Relaxed structures from a DFT study of the aqueous cleavage of the Si-O bond of SiH(SiH3)2-OH (a cluster model of silicon) by OH⁻; 3 further explicit waters

They can include metastable forms and fragments. Learned potentials proposed many of the starting structures.

The reactants' complex (15 H, 5 O and 3 Si atoms, charge -1, singlet), relaxed in B3LYP-D4 in a continuum of water:
23
pbc="F F F"
Si 2.3 -1.668 -0.534
Si -0.007 -1.176 -0.635
Si -0.584 -1.05 -2.922
O -0.391 0.17 0.18
O -0.121 1.678 3.642
O -2.024 0.151 2.242
O -1.465 2.186 -1.166
O 1.509 1.562 1.353
H 2.611 -2.933 -1.262
H 3.118 -0.589 -1.157
H 2.784 -1.832 0.867
H -0.71 -2.391 -0.101
H 0.171 0.028 -3.62
H -2.035 -0.774 -3.127
H -0.273 -2.33 -3.623
H 0.8 1.04 0.864
H -0.851 1.141 3.26
H -2.086 -0.76 2.565
H -1.417 0.104 1.439
H -2.373 1.916 -1.367
H -1.077 1.414 -0.659
H 0.525 1.723 2.902
H 1.597 2.39 0.859

The products' complex (15 H, 5 O and 3 Si atoms, charge -1, singlet), relaxed in B3LYP-D4 in a continuum of water:
23
pbc="F F F"
Si -1.247 -1.515 -2.353
Si -1.468 -0.193 -0.408
Si -2.054 1.984 -1.109
O -0.061 -1.05 3.014
O -0.128 -0.209 0.499
O 1.99 -1.596 -0.193
O 3.486 0.371 1.161
O 1.183 1.998 1.049
H -0.938 -2.94 -2.037
H -2.5 -1.502 -3.162
H -0.151 -1.014 -3.23
H -2.668 -0.728 0.318
H -0.99 2.591 -1.959
H -2.276 2.909 0.04
H -3.309 1.973 -1.916
H 0.864 -0.918 3.27
H -0.103 -0.736 2.064
H 1.147 -1.103 0.055
H 1.919 -2.453 0.253
H 3.069 -0.394 0.705
H 2.755 1.027 1.197
H 0.636 1.178 0.844
H 0.844 2.319 1.898

An intermediate (15 H, 5 O and 3 Si atoms, charge -1, singlet), relaxed in B3LYP-D4 in a continuum of water:
23
pbc="F F F"
Si 0.456 0.512 -1.692
Si 0.652 0.136 0.635
Si 2.698 0.762 1.627
O -0.15 1.768 1.025
O -3.183 -1.248 -0.165
O 1.22 -1.618 0.372
O -2.698 1.496 0.276
O -0.921 -2.875 -0.617
H 0.63 1.949 -2.064
H -0.883 0.117 -2.221
H 1.453 -0.256 -2.499
H -0.435 -0.464 1.456
H 2.983 2.226 1.532
H 2.719 0.436 3.086
H 3.877 0.061 1.037
H 0.282 2.539 0.628
H -2.348 -1.741 -0.321
H -2.927 -0.309 -0.029
H 1.997 -1.709 -0.199
H -1.749 1.658 0.548
H -2.798 1.963 -0.567
H -0.083 -2.447 -0.276
H -0.789 -2.957 -1.573
